DFT results

[r2SCAN] hexagonal pentatitanium trisilicide [P63/mcm], Zr_Si defect: magnetic moment of Zr = 0.04 μB, relaxation volume = 10.9 Å³, shortest Zr-Ti distance = 2.66 Å, shortest Zr-Si distance = 2.86 Å